DFT results

tetragonal SmSbTe in No. 129, applied [110]–[001] shear of +0.75%
functional: DFT-PBEsol
theoretical Eg: 0.00 eV